Formula & Symmetry & Method & Result & observed \\
\hline
Ga2TeSe2 & I41md & r²SCAN & crystallographic density D_x 4.84 g cm⁻³; energy above the lowest-energy combination of other phases -18 meV per atom; atomization energy per atom 3.22 eV per atom & - \\
monoclinic NaSbS2 & C2/c & r2SCAN+rVV10 & crystallographic density D_x 3.67 g cm⁻³; energy above the lowest-energy combination of other phases -59 meV per atom; atomization energy per atom 3.33 eV per atom & NaSbS2 (β, NaCl type, high-temperature modification, Fm-3m): density = 3.54 g/cm³ (directly measured, not X-ray density) \\
Tl3O4 & Fd-3m, no. 227 & r²SCAN & crystallographic density D_x 9.97 g cm⁻³; energy above the lowest-energy combination of other phases 34 meV per atom; atomization energy per atom 3.26 eV per atom; density of states at the Fermi energy 0.25 per eV per atom & - \\
Ca2Al2Sn2O9 & Pbcn, no. 60 & r²SCAN & crystallographic density D_x 4.64 g cm⁻³; energy above the lowest-energy combination of other phases -18 meV per atom; atomization energy per atom 5.68 eV per atom & - \\